{"compound": "AlAuS2", "space_group": "R3m, No. 160", "method": "DFT-LDA", "Im(ñ) at 193 nm": 2.295}
{"compound": "Sn2SeTe", "system": "sheet", "method": "MS2", "electron affinity χ [eV]": 3.6}
{"compound": "Ni4Fe5Si3", "space_group": "C2/m, No. 12", "method": "N12", "remark": "doubtful: it includes the strain energy of another functional's geometry", "energy per atom referenced to the Imm2-ordered phase with 67% unlike pairs [meV atom⁻¹]": -16.84}
{"compound": "ReW2TaS8", "space_group": "Cm, No. 8", "system": "[001] axis strained uniaxially by +2%", "method": "r²SCAN+D3(BJ)", "density of states within about 0.4 eV of the Fermi energy [states/eV per atom]": 0.332, "elastic strain energy [meV atom⁻¹]": 4.500, "axial stress under uniaxial loading (tensile positive) [GPa]": 3.890}
{"compound": "PtCr", "space_group": "Pmma, No. 51", "method": "r2SCAN meta-GGA", "remark": "not the ground state; doubtful", "density of states within about 0.2 eV of the Fermi energy [states/eV per atom]": 0.739, "avg. Fermi velocity vF [10⁵ m/s]": 3.270, "GH [GPa]": 140.6, "VRH Young's modulus [GPa]": 363.0, "VRH Poisson's ratio": 0.291, "vL (polycrystal) [km s⁻¹]": 5.548}
{"compound": "PtHfGe", "space_group": "P-62m, No. 189", "method": "r2SCAN meta-GGA", "average volume per atom [Å^3/atom]": 17}
{"compound": "CoNi5", "space_group": "P-62m", "method": "PBEsol+DMFT", "largest screened d-shell local moment in the paramagnetic phase [μ_B]": 1.270, "largest instantaneous d-shell magnetic moment [μ_B]": 1.754, "QP mass enhancement": 2.462}
{"compound": "nickel diselenide", "space_group": "P-3m1, No. 164", "method": "OFR2", "density of states within about 0.2 eV of the Fermi energy [states/eV per atom]": 0.470, "avg. Fermi velocity vF [10⁵ m/s]": 4.530}
{"compound": "Ta5Sb", "space_group": "P-62m, No. 189", "method": "MS-B86bl", "ΔEf [eV/atom]": 0.2}
{"compound": "iron trigallide", "space_group": "P42/mnm, No. 136", "method": "GGA-PBEsol", "calculated smallest direct gap [eV]": 0.614}
{"compound": "C12H8N2Te4", "space_group": "P-1", "method": "HSE06+D3(BJ)", "calculated bandgap [eV]": 0.0}
{"compound": "h-ZrRuP", "space_group": "P-62m", "method": "AM05", "ΔEf [eV/atom]": -1.2}
{"compound": "ScMgS2", "space_group": "R-3m, No. 166", "method": "HSE06 hybrid DFT", "density of states within about 0.2 eV of the Fermi energy [states/eV per atom]": 0.333, "avg. Fermi velocity vF [10⁵ m/s]": 5.756, "GH [GPa]": 59.01, "VRH Young's modulus [GPa]": 145.8, "elastic stiffness coefficient c11 [GPa]": 169.2, "elastic stiffness coefficient c12 [GPa]": 49.84}
{"compound": "Sc5IrIn4", "space_group": "P4/mmm", "system": "+0.5% biaxial strain in the (001) plane", "method": "MACE-MPA-0 (machine-learned potential)", "average volume per atom [Å^3/atom]": 22}
{"compound": "Au2PdF5", "space_group": "C2/m, No. 12", "method": "vdW-DF-cx", "remark": "doubtful: it includes the strain energy of another functional's geometry", "ΔEf [eV/atom]": -0.8}
{"compound": "Ta3Ru", "space_group": "P4/mmm", "method": "DFT-LDA", "density of states within about 0.2 eV of the Fermi energy [states/eV per atom]": 0.470, "avg. Fermi velocity vF [10⁵ m/s]": 5.305}